Formula & Symmetry & Method & Remark & Result \\
\hline
Ti$_5$Hf & P-62m & r²SCAN & metallic, and in good metals electrons carry most of the heat & bulk over shear modulus 2.29; longitudinal sound speed 5.35 km/s; transverse sound speed 2.81 km/s; mean sound speed 3.15 km/s; Debye temperature 356 K; minimum lattice thermal conductivity 0.88 W/(m K) \\
GaCd$_2$KO$_4$ & I-42m & r²SCAN + SOC & - & valence spin splitting 0.00 meV; conduction spin splitting 0.00 meV \\
RhMnMoSi & F-43m & r²SCAN & - & interband ε2 (3 eV) 28; interband ε2 (5 eV) 12 \\
HfFeF$_6$ & Immm & HSE06 & - & computed band gap 4.07 eV \\
Bi$_2$La$_2$TeSe & P4mm & r²SCAN+rVV10 & - & electrons per atom (filled shells, La 5d) 1.9; electrons per atom (filled shells, La 4f) 0.2; band centre from the Fermi level (filled shells, La 4f) -1.51 eV; electrons per atom (filled shells, Bi 6s) 1.7; band centre from the Fermi level (filled shells, Bi 6s) -10.60 eV; electrons per atom (filled shells, Bi 6p) 3.3 \\
In$_2$ZnIr$_2$RhY$_3$ & Amm2 & r²SCAN & - & width of hyperbolic range 0.00 eV; mean interband ε2 from 800 to 2500 nm 47 \\
Sn$_3$CoHf$_5$ & P6$_3$/mcm & r²SCAN & - & volume 20.4 Å³ per atom \\
C$_{14}$H$_{15}$ClO$_2$S & P-1 & r²SCAN+rVV10 & - & hole mass (at 4° from the normal to the ac plane) 9.7 m_e; hole mass (at 6° from the normal to the bc plane) 27 m_e; hole mass (at 3° from c) 34 m_e \\
CuNiCaGe$_2$ & I-4m2 & r²SCAN & - & shear modulus 43.3 GPa; Young's modulus 113 GPa; Poisson ratio 0.30; density 6.09 g/cm³; hydrostatic bulk modulus 94.0 GPa; universal anisotropy index 0.28 \\
Yb$_2$(C$_2$O$_4$)(HPO$_3$)$_2$·4H$_2$O & P-1 & r²SCAN & - & bulk over shear modulus 1.90; longitudinal sound speed 4.86 km/s; transverse sound speed 2.70 km/s; mean sound speed 3.01 km/s; Debye temperature 415 K; minimum lattice thermal conductivity 1.2 W/(m K) \\
Ba$_2$Be$_2$O$_7$B$_2$ & P-6c2 & r²SCAN & - & hole mass (in the ab plane) 13 m_e; hole mass (along c) 26 m_e \\
Sr3Cu2IrO9 & P-3m1 & r²SCAN & - & bulk modulus 151 GPa \\